Calculated properties

Calculations on electrons in nitratine (NaNO3) (space group R-3c) with r²SCAN + SOC yield a Seebeck coefficient at 900 K (doping 1e+18 per cm³) of -760 μV/K, a Seebeck coefficient at 900 K (doping 1e+19 per cm³) of -562 μV/K, a Seebeck coefficient at 900 K (doping 1e+20 per cm³) of -364 μV/K and a Seebeck coefficient at 900 K (doping 1e+21 per cm³) of -174 μV/K.